1. CuRh₃Sc₄ (110) surface (No. 123), 11.2 Å film: HSE06 hybrid DFT calculated band gap 0.00 eV
2. CdMgSSe (No. 123): HISS calculated band gap 0.91 eV
3. Al₂WZn (100) surface (No. 119), 5.5 Å film: HSEsol calculated band gap 0.00 eV
4. In5NAs3Sb (R3m), (11-20) surface, 8.4 Å film: HSE06 hybrid DFT calculated band gap 0.98 eV
5. Ta₅W (110) surface (No. 123), 4.6 Å film: r2SCAN meta-GGA calculated band gap 0.00 eV
6. Br₆SrTh (No. 51), 2D sheet, 2 layers: rev-vdW-DF2 calculated band gap 2.43 eV
7. CoGaRuV (110) surface (No. 216), 6.2 Å film: WC calculated band gap 0.00 eV
8. N₂VZr₂ (110) surface (No. 12), 8.2 Å film: PBEsol+DMFT calculated band gap 0.00 eV